| Formula | Space group | System | Theory | Net magnetic moment [μB/atom] |
|---|---|---|---|---|
| Fe6BN2 | P-31m | at 15 GPa | r2SCAN | 1.67 |